Calculated properties

1. amorphous mixed oxide of indium, gallium and zinc in the atomic proportions 1:1:4, In atom (neighbours O at 2.17, 2.19, 2.22, 2.22, 2.35 and 2.54 Å; H at 2.13 Å; nearest metal Zn at 3.09 Å; 2.12 Å from the defect) at an O vacancy with one H 2.3 Å away (charge 0; as H on metal; the missing O was bonded to 1 In and 3 Zn; the metals nearest to the vacant site are Zn at 1.7 Å, Zn at 1.8 Å, Zn at 1.8 Å, In at 2.3 Å and Ga at 3.6 Å): r²SCAN (remark: not checked against measurements; a learned potential made the glass; it may ionize in a larger cell; this method's Ga and In couplings were 30 to 70% too small in two measured radicals; the isotropic part lacks core polarization; this form is never the stable one in HSE06) isotropic ¹¹⁵In hyperfine coupling 118 MHz, principal ¹¹⁵In hyperfine value (smallest in size) 108 MHz, principal ¹¹⁵In hyperfine value (middle in size) 109 MHz, principal ¹¹⁵In hyperfine value (largest in size) 138 MHz
2. In-Ga-O in the amorphous phase (In:Ga at. ratio 1:2), Ga atom (bonded to 5 O at 1.85 to 2.18 Å), defect-free, melt-quenched sample 8: LAK on r²SCAN geometries (remark: such values missed their lab check; a learned potential made the glass) quadrupole coupling C_Q of ⁷¹Ga 24.6 MHz
3. zinc-blende InP (space group F-43m), P on In's site next to P on In's site, charge 0, C1 symmetry, local vibrational mode: the 15th highest of 15 found about its light atoms, in a phonon gap: r²SCAN (remark: its lab check passed, but had no case like this; further local modes may be missing) harmonic wavenumber 184 cm-1
4. Si-H oxidation in SiH2(SiH3)-H by H2O2 with HF in water (Si cluster model), microsolvated with 3 more H2O, 1 mol/L etchant, pre-formed etchant complex, alternative route, oxidation in a single step: DLPNO-CCSD(T)/CBS//B3LYP-D4 plus ωB97M-V/SMD solvation (remark: this method missed its lab check) Gibbs energy barrier at 25 °C (largest rise from the reactants or any minimum reached first) 143.9 kJ/mol
5. amorphous mixed oxide of indium, gallium and zinc in the atomic proportions 10:1:1, O atom (bonded to 2 In and 1 Ga; 3.17 Å from the defect) at an O vacancy (charge 0; the missing O was bonded to 2 In, 1 Ga and 1 Zn; nearest metals In at 1.4 Å, Ga at 1.7 Å, In at 2.5 Å, Zn at 2.6 Å and In at 3.5 Å): HSE06 on r²SCAN geometries (remark: such values missed their lab check; a learned potential made the glass) quadrupole coupling C_Q of ¹⁷O -4.02 MHz
6. amorphous Al2O3 on amorphous InGaZn4O7, interstitial O (charge 0; 1.4 Å into the amorphous Al2O3 from the interface; nearest its centre are O at 0.0 Å, Al at 1.7 Å and Al at 1.8 Å) in a stack: PBEsol on HSE06 geometries (remark: atoms' shifts narrowly missed their lab check; one small model of the interface; includes a wider rearrangement of the stack; atoms move off their sites) initial-state O 1s binding-energy shift caused by the defect (one atom 3.1 Å from the defect's centre, the higher in value of 2 sorts there) 0.12 eV, initial-state O 1s binding-energy shift caused by the defect (one atom 3.2 Å from the defect's centre) 0.01 eV, initial-state Al 2p binding-energy shift caused by the defect (one atom 3.3 Å from the defect's centre) -0.03 eV
7. the reaction C2H2* → 2 CH* on Ir(100): harmonic transition-state theory on optB88-vdW//rev-vdW-DF2 (remark: the same calculation in rev-vdW-DF2 missed its lab check on barriers) log10 of the forward rate constant in s⁻¹ (200 °C) 0.4, log10 of the forward rate constant in s⁻¹ (300 °C) 2.7, log10 of the forward rate constant in s⁻¹ (400 °C) 4.3, log10 of the backward rate constant in s⁻¹ (300 °C, per site at unit coverages) -1.1, log10 of the reaction probability per collision from the gas (300 °C) 0.0
8. SiHMe3 adsorbed on fluorinated anatase TiO2(101), with 5.2 terminal F and 5.2 bridging F per nm², coverage 0.86 per nm², reacted: split into SiC2H6 (on F) and CH4 (unbound), 1 Si-H and 1 Si-C bonds opened and 1 C-H bond formed: r²SCAN+rVV10 (remark: not checked against measurements; electrons probably enter the slab's conduction band, so it's sensitive to the cell and method; other products may be lower) reactive adsorption energy from the gas (negative if exothermic) -1.63 eV